Calculated properties

HSE run on Au2K3RbSb2 in Pm, monoclinic finished: calculated E_g^dir = 1.55 eV, calculated energy gap including spin-orbit interaction = 1.40 eV, calculated SOC-corrected minimum direct gap = 1.48 eV
HSE run on CdK2N12 in C2/m, monoclinic finished: calculated E_g^dir = 4.18 eV, calculated energy gap including spin-orbit interaction = 4.14 eV
HSE run on AgLiSe2Tl2 in Ibam, orthorhombic finished: calculated E_g^dir = 1.45 eV, calculated energy gap including spin-orbit interaction = 1.10 eV, calculated SOC-corrected minimum direct gap = 1.33 eV
HSE run on C10H18OS4 in P2_1, monoclinic finished: calculated E_g^dir = 4.44 eV, calculated energy gap including spin-orbit interaction = 4.29 eV